GGA-PBE run on KAgCu6O4 (R-3m) (remark: doubtful: the cell and its end members may not have kept one structure) finished: mixing energy relative to AgCu3O2 and KCu3O2 in the R-3m structure = 22.44 meV atom⁻¹